Formula; Space group; Method; Energy of formation [eV per atom]
tetragonal intermetallic CrCuAl; P4/nmm; PBEsol; -0.17